Simulation summary

According to DFT-PBEsol, a 2D sheet of ZrS2 has a unit cell dimension a of 3.633 Å and a thickness t measured between outermost atomic centres of 2.900 Å.
At the rVV10 level, WMo3Se4Te4 in P3m1 shows a unit cell dimension a of 3.473 Å and a c-axis lattice parameter of 27.41 Å.
At the PBE+D3(BJ) level, selenium-site chlorine (Cl_Se) in CdI2-type PtSe2 (1 in every 18 substituted) shows a unit cell dimension a of 3.766 Å, a c-axis lattice parameter of 4.864 Å, an average of the 3 shortest interatomic distances from the doping site of 2.593 Å and a ΔV_atom/V_atom of 0.536 %.
At the DFT-PBE level, a (001)-oriented slab of PtGa (film thickness ~8 Å) shows a unit cell dimension a of 4.972 Å, a unit cell dimension b of 4.972 Å, a mean nearest-neighbor separation of 2.565 Å and a thickness t measured between outermost atomic centres of 5.710 Å.
According to DFT-PBEsol, P substituting for C in In4CN3 in Pm-3m (1 in 4) has a unit cell dimension a of 4.728 Å, an average of the 6 shortest interatomic distances from the doping site of 2.514 Å and a ΔV_atom/V_atom of 3.182 %.
At the DFT-PBEsol level, IrCo2 in P-3m1 (under -0.8% of biaxial strain in the (0001) plane) shows a unit cell dimension a of 2.589 Å and a c-axis lattice parameter of 12.20 Å.
According to DFT-PBE, In2GaAlSb4 in Pm has a unit cell dimension a of 7.870 Å, a unit cell dimension b of 4.544 Å, a c-axis lattice parameter of 7.887 Å, a mass density of 5.077 g/cm^3, a mean nearest-neighbor separation of 2.740 Å and a mean nearest-neighbour (NN) distance of gallium for a coordination number of 4 of 2.739 Å.
At the DFT-PBEsol level, germanium-site bismuth (Bi_Ge) (site 4 of 5) in monoclinic ordered Si0.5Ge0.5 in Cm, no. 8 (x_Bi = 6.67%) shows a unit cell dimension a of 13.10 Å, a unit cell dimension b of 3.945 Å, a c-axis lattice parameter of 9.653 Å, an average of the 4 shortest interatomic distances from the doping site of 2.688 Å and a ΔV_atom/V_atom of 2.055 %.
At the PBE+D3(BJ) level, trigonal Al4TeSe2S in P3m1, no. 156 shows a unit cell dimension a of 3.770 Å and a c-axis lattice parameter of 16.35 Å.
According to DFT-PBE, antimony-site germanium (Ge_Sb) in rhombohedral TlSbPF in R3m, no. 160 (1 in every 7 substituted) has a unit cell dimension a of 3.851 Å, a c-axis lattice parameter of 22.99 Å, an average of the 3 shortest interatomic distances from the doping site of 2.471 Å and a ΔV_atom/V_atom of -4.740 %.
At the PBE+D3(BJ) level, tellurium-site iodine (I_Te) in skippenite (Bi2Se2Te) in R-3m, no. 166 (1 in every 7 substituted) shows a unit cell dimension a of 4.254 Å, a c-axis lattice parameter of 29.16 Å, an average of the 6 shortest interatomic distances from the doping site of 3.362 Å and a ΔV_atom/V_atom of 1.075 %.
According to DFT-PBEsol, oxygen-site hydrogen (H_O) (site 3 of 6) in orthorhombic ordered Ta1.5Nb0.5O5 in Amm2, no. 38 (1 in every 20 substituted) has a unit cell dimension a of 7.140 Å, a unit cell dimension b of 7.112 Å, a c-axis lattice parameter of 9.526 Å, an average of the 2 shortest interatomic distances from the doping site of 1.940 Å and a ΔV_atom/V_atom of 0.245 %.